Calculated properties

PET-OMAD-S (machine-learned potential) predicts that cubic Y₃AlN [Pm3̄m] (+1.6% biaxial strain in the (111) plane) has a strain energy of 6.579 meV/atom and an average in-plane stress (σ_xx + σ_yy)/2 (tensile > 0) of 3.058 GPa.

SOGGA11 predicts that AlInN2 [P-4m2] (+1% uniaxial strain along [100]) has a strain energy of 0.832 meV/atom and a σ_uniaxial (tensile > 0) of 1.980 GPa.

DFT (r2SCAN) gives CsPb2F5 [I4/mmm] (-0.8% uniaxial strain along [100]) a strain energy of 0.291 meV/atom and a σ_uniaxial (tensile > 0) of -0.599 GPa.

PET-MAD-S 1.6 (machine-learned potential) gives rhombohedral Ga₃Al₂AsSb₄ [R3m] (-0.8% uniaxial strain along [0001]) a strain energy of 0.574 meV/atom and a σ_uniaxial (tensile > 0) of -0.799 GPa.

r2SCAN+D3(BJ) gives trigonal Sn₂PtS₃Se₃ [P3m1] (-1.2% uniaxial strain along [0001]) a strain energy of 0.271 meV/atom and a σ_uniaxial (tensile > 0) of -0.320 GPa.

vdW-DF2 gives tetragonal InAlP₂ [P4̄m2] (+3% biaxial strain in the (001) plane) a strain energy of 12.68 meV/atom and an average in-plane stress (σ_xx + σ_yy)/2 (tensile > 0) of 2.681 GPa.

DFT (r2SCAN) predicts that triclinic KVOBr₃Cl [P1] (+0.75% biaxial strain in the (001) plane) has a strain energy of 0.123 meV/atom and an average in-plane stress (σ_xx + σ_yy)/2 (tensile > 0) of 0.097 GPa.

MACE-MPA-0 (machine-learned potential) predicts that trigonal Mg₃Cd₃Se₅Te [P3m1] (-2.4% uniaxial strain along [0001]) has a strain energy of 2.729 meV/atom and a σ_uniaxial (tensile > 0) of -1.194 GPa.

r2SCAN+SOC gives AuLiCuPSe4 [I-4] (+1.5% uniaxial strain along [001]) a strain energy of 0.473 meV/atom and a σ_uniaxial (tensile > 0) of 0.462 GPa.

GFN1-xTB (tight binding) gives trigonal In₂AlP₂As [P3m1] (+1% biaxial strain in the (0001) plane, other dimensions held) a strain energy of 2.290 meV/atom and an average in-plane stress (σ_xx + σ_yy)/2 (tensile > 0) of 1.461 GPa.

PET-OMAD-S (machine-learned potential) gives Ga2PN [P4/mmm] (-1.2% biaxial strain in the (001) plane) a strain energy of 3.339 meV/atom and an average in-plane stress (σ_xx + σ_yy)/2 (tensile > 0) of -3.477 GPa.

PET-MAD-S 1.6 (machine-learned potential) predicts that monoclinic Sr₂Lu₂Cu₂Se₃S₃ [Cm] (-1.5% uniaxial strain along [010]) has a strain energy of 1.860 meV/atom and a σ_uniaxial (tensile > 0) of -1.775 GPa.

PET-MAD-S 1.6 (machine-learned potential) gives gamma-P₃N₅ [Imm2] (-3% uniaxial strain along [100], other dimensions held) a strain energy of 23.50 meV/atom and a σ_uniaxial (tensile > 0) of -27.78 GPa.

DFT (LDA) predicts that chalcopyrite AgInTe₂ (-2.4% biaxial strain in the (100) plane) has a strain energy of 5.517 meV/atom and an average in-plane stress (σ_xx + σ_yy)/2 (tensile > 0) of -1.152 GPa.

r2SCAN+rVV10 predicts that monoclinic SnSi₃Ge₆ [Cm] (+2.25% shear strain between [010] and [100]) has a strain energy of 1.540 meV/atom and a τ of 0.962 GPa.

vdW-DF3-opt2 predicts that zinc blende SiGe (+3% shear strain between [001] and [110]) has a strain energy of 4.148 meV/atom and a τ of 2.063 GPa.

DFT (LDA) predicts that monoclinic In₂Te₅ [C2/m] (+1.5% uniaxial strain along [010]) has a strain energy of 1.076 meV/atom and a σ_uniaxial (tensile > 0) of 0.713 GPa.

rVV10 gives hexagonal W₃MoSe₈ [P6̄m2] (+2.4% biaxial strain in the (0001) plane, other dimensions held) a strain energy of 15.38 meV/atom and an average in-plane stress (σ_xx + σ_yy)/2 (tensile > 0) of 4.572 GPa.

DFT (r2SCAN) gives rutile TiO₂ (+3.6% shear strain between [110] and [001]) a strain energy of 5.389 meV/atom and a τ of 4.610 GPa.

DFT-PBEsol predicts that AlB3P4 [Cm] (+1.6% biaxial strain in the (010) plane) has a strain energy of 7.237 meV/atom and an average in-plane stress (σ_xx + σ_yy)/2 (tensile > 0) of 5.248 GPa.

DFT (r2SCAN) gives cubic ZrCoAs [F4̄3m] (+1.2% biaxial strain in the (001) plane) a strain energy of 4.585 meV/atom and an average in-plane stress (σ_xx + σ_yy)/2 (tensile > 0) of 3.805 GPa.

DFT (LDA) gives monoclinic Ge₅Si₃ [Cm] (+2% biaxial strain in the (010) plane, other dimensions held) a strain energy of 10.29 meV/atom and an average in-plane stress (σ_xx + σ_yy)/2 (tensile > 0) of 3.727 GPa.

PET-OMat-S (machine-learned potential) gives rhombohedral Zn₂AlBiO₆ [R3] (-3% biaxial strain in the (11-20) plane) a strain energy of 16.06 meV/atom and an average in-plane stress (σ_xx + σ_yy)/2 (tensile > 0) of -7.949 GPa.

r2SCAN+rVV10 predicts that orthorhombic GeSe (-1.5% biaxial strain in the (001) plane) has a strain energy of 1.884 meV/atom and an average in-plane stress (σ_xx + σ_yy)/2 (tensile > 0) of -0.855 GPa.